Simulation summary

When rhombohedral TiNb(PO₄)₃ (titanium niobium phosphate) (R3c, No. 161) is calculated with DFT (r2SCAN), the CBM effective mass is 6.10 m0. We ran DFT (r2SCAN) on thortveitite-type dimagnesium diphosphate and found that its CBM effective mass is 0.48 m0. When orthorhombic Bi₅O₇Br (Cmce, No. 64) is calculated with r2SCAN+rVV10, the CBM effective mass is 0.98 m0. When rhombohedral Li₂MgVF₆ (R3, No. 146) is calculated with r2SCAN+U, the CBM effective mass is 0.62 m0. When KTiSnCl6 (C2/c) is calculated with r2SCAN+U+rVV10, the CBM effective mass is 17.00 m0. When MnZrTaO6 (P42nm) is calculated with r2SCAN+U, the CBM effective mass is 33.00 m0. When orthorhombic YSeS (Immm, No. 71) is calculated with DFT (r2SCAN), the CBM effective mass is 0.28 m0. We ran r2SCAN+rVV10 on triclinic C₄H₄O₅N (P1̄, No. 2) and found that its CBM effective mass is 13.00 m0. When monoclinic BaBeTiO₄ (Cm, No. 8) is calculated with DFT (r2SCAN), the CBM effective mass is 2.00 m0. We ran r2SCAN+rVV10 on C9H9NO4 (P-1) and found that its CBM effective mass is 41.00 m0. We ran r2SCAN+U on Ra2GdUO6 (Fm-3m) and found that its CBM effective mass is 5.40 m0. When orthorhombic Cs₄AuCl₃ (Cmmm, No. 65) is calculated with r2SCAN+rVV10, the CBM effective mass is 0.79 m0.